DFT results

Calculations on Se(N) (site 6 of 6) in trigonal Hf1 N6 Nb1 Zr4 [No. 156] (1 in every 18 substituted) with MACE-MPA-0 (machine-learned potential) yield a substitution energy of 2.71 eV.
With vdW-DF-cx, we obtain for Lu(Pt) in rhombohedral Co1 O2 Pt1 [No. 166] (1 in every 7 substituted) (remark: doubtful: it includes the strain energy of another functional's geometry) a substitution energy of -3.97 eV.